DFT results

Q: What does PBEsol give for V_Se (q = 0) in Fr4TiSe4 (I-42m) (pure-element reservoirs, 36-atom supercell)?
A: The formation energy is 3.6 eV.

Q: What does BEEF-vdW give for Ir substituting for Pt in L10 NiPt (P4/mmm) (1 in 16) (remark: doubtful: it includes the strain energy of another functional's geometry)?
A: The substitution energy is 0.5 eV.

Q: What does PBEsol give for HfTi2Mo9 (Immm)?
A: The formation energy is -0.1 eV/atom.

Task: estimate the r2SCAN result for a Mg3PdAu(110) slab (Cmcm) (t_film = 9.0 Å).
Answer: mean distance to the nearest neighbour 2.684 Å, distance between the film's outermost nuclei 8.419 Å and shortest distance between two atoms 2.569 Å

Q: What does HISS give for Cd_La in orthorhombic lanthanum cuprate (1 in every 8 substituted)?
A: The density of states within about 0.4 eV of the Fermi level is 0.108 states/eV per atom.

Task: estimate the PET-OMat-S (machine-learned potential) result for MnNb2Ge (Ama2).
Answer: volume 16 Å³/atom

Q: What does optPBE-vdW give for V_Co (q = 0) in Mn2Fe2Co2GaAl (P-4m2) (supercell of 32 atoms) (remark: doubtful)?
A: The density of states within about 0.4 eV of the Fermi level is 0.846 states/eV per atom, the spin polarisation near the Fermi level is 70.45 %, the net spin moment of the cell is 21.07 μB and the largest spin moment on one atom is 2.548 μB.

Q: What does PBEsol give for the (100) surface of PdAg2 (Pnma) (11.5 Å film)?
A: The work function is 4.6 eV.

Q: What does r²SCAN+SOC give for a neutral Sc-on-Ag antisite in Mg2Sc2Au2AgZn (P-4m2) (32-atom cell, from the pure elements) (remark: doubtful: it includes the strain energy of another functional's geometry)?
A: The formation energy is 0.8 eV.

Task: estimate the r²SCAN+D3(BJ) result for Hf substituting for Ti in Ti2AlSn (P4/mmm) (1 in 16).
Answer: density of states within about 0.4 eV of the Fermi level 0.648 states/eV per atom

Q: What does MACE-MPA-0 (machine-learned potential) give for In2Ga2AsSb3 (P3m1)?
A: The volume is 31 Å³/atom.

Q: What does AM05 give for an Au8Ag3In2(110) slab (Cmmm) (t_film = 7.0 Å) (remark: doubtful: it includes the strain energy of another functional's geometry)?
A: The surface energy is 0.9 J/m2.

Q: What does r²SCAN+SOC give for the (100) surface of Nb2Co2In (P4/mbm) (3.5 Å film)?
A: The surface energy is 2.1 J/m2.

Q: What does r2SCAN give for the (100) surface of Ti2RuSi2 (P4/mbm) (6.1 Å film)?
A: The theoretical band gap is 0.0 eV.

Q: What does v2-sregTM give for Pd2AsSe (P21/c)?
A: The density of states within about 0.4 eV of the Fermi level is 0.481 states/eV per atom.

Q: What does vdW-DF3-opt2 give for the (001) surface of Ti2NbSn (Cmcm) (9.4 Å film)?
A: The density of states within about 0.2 eV of the Fermi level is 1.156 states/eV per atom.

Q: What does r2SCAN give for Mo_Nb in a sheet of PdNb2Te6 (1 in every 6 substituted)?
A: The substitution energy is 1.2 eV.

Task: estimate the HSE06 result for Mg2La3Ga9 (C2/m).
Answer: density of states within about 0.4 eV of the Fermi level 0.289 states/eV per atom

Task: estimate the SG4 result for Ni7GaAs2 (I4/mmm).
Answer: density of states within about 0.4 eV of the Fermi level 0.591 states/eV per atom

Task: estimate the HSE06 result for a (110) film of AuAg8 (about 12 Å thick ({100} on the underlying cubic axes), with Cd for the outermost Ag) (remark: doubtful).
Answer: work function 4.1 eV

Task: estimate the PBEsol result for a (100) film of HfZrTa2Si2 (t ≈ 8 Å, outermost Ta atoms replaced with Mo).
Answer: density of states within about 0.2 eV of the Fermi level 0.895 states/eV per atom, spin polarisation near the Fermi level -2.33 % and largest spin moment on one atom 0.158 μB

Q: What does PBEsol give for ScZr2In3 (Cmmm)?
A: The density of states within about 0.2 eV of the Fermi level is 0.779 states/eV per atom.

Task: estimate the r2SCAN result for Ge substituting for Ga in Ni2AuGa (P4/mmm) (1 in 8).
Answer: lattice constant a 3.810 Å, lattice constant c 3.566 Å, mean distance from the doped site to its 12 nearest neighbours 2.627 Å and change in volume per atom 0.120 %

Task: estimate the RPA@r²SCAN result for Hf4N (Cmmm).
Answer: formation energy -0.7 eV/atom

Q: What does r²SCAN+rVV10 give for K2NaLiAg4I8 (P222)?
A: The mean electron effective mass is 0.46 m_e.

Q: What does PBEsol give for V_As (q = 0) in YNi4As2 (P4_2/mnm) (supercell of 28 atoms)?
A: The density of states within about 0.4 eV of the Fermi level is 0.811 states/eV per atom.

Task: estimate the vdW-DF result for the (101) surface of Au5Cu4Ge (P4/mmm) (12.2 Å film).
Answer: work function 4.4 eV

Q: What does PBEsol give for Ba3CaW2O6F8 (P1)?
A: The volume is 15 Å³/atom.

Q: What does PBEsol give for Sr3Mg2 (P4/mmm)?
A: The density of states within about 0.2 eV of the Fermi level is 0.973 states/eV per atom, the shear modulus (Hill average) is 11.68 GPa, the Young's modulus (Hill average) is 28.84 GPa, the elastic constant C11 is 27.71 GPa, the elastic constant C12 is 13.36 GPa and the elastic constant C13 is 13.40 GPa.

Q: What does PBEsol give for Ti4Mn4VFe3Al4 (P-43m) (remark: doubtful: two programs disagree under PBEsol)?
A: The extinction coefficient at 589 nm is 3.100 and the extinction coefficient at 193 nm is 1.711.

Task: estimate the r2SCAN result for Zn substituting for Ti in A15 Ti3Ir (Pm-3n) (8.33% Zn).
Answer: density of states within about 0.4 eV of the Fermi level 1.088 states/eV per atom

Task: estimate the LDA result for the (0001) surface of VAu3 (P63/mmc) (9.2 Å film) (remark: not the ground state).
Answer: density of states within about 0.2 eV of the Fermi level 1.144 states/eV per atom, spin polarisation near the Fermi level 67.04 % and largest spin moment on one atom 2.255 μB